Computed values

crystal	case	functional	remark	reaction energy ΔEr per molecule inserted into the monolayer (from 3.81 to 4.76 molecules/nm², negative if downhill) [eV]	reaction energy ΔEr per molecule inserted into the monolayer (from 4.76 to 5.44 molecules/nm², negative if downhill) [eV]
Co(0001) (clean surface)	ordered monolayer of the thiol C2H6S (R-SH → RS* + ½ H2, R = ethyl)	BEEF-vdW on rev-vdW-DF2 geometries	not checked against measurements; a small difference, which magnifies errors	-1.2	-1.3